First-principles data

| formula | space group | theory | remark | ΔH_f [eV atom⁻¹] |
|---|---|---|---|---|
| Al9Ni4Pt2 | R3 | r²SCAN | - | -0.78 |
| Mn2SbVO6 | P2_1/c | HSE06 | not the ground state | -1.97 |
| HgCdPdK2Cl8 | Cm | r²SCAN | - | -1.33 |
| BaHfS3 | R-3c | PBEsol | - | -1.91 |
| Hg2ZnSe3 | P1 | LDA | doubtful: it includes the strain energy of another functional's geometry | -0.29 |
| Mn4ScLuC4 | F222 | r2SCAN+rVV10 | - | -0.30 |
| ordered Y2HfAs2.5P0.5 | Cm | r²SCAN | - | -1.62 |
| ordered Ni5AsTe0.5Se1.5 | Amm2 | rev-vdW-DF2 | - | -0.24 |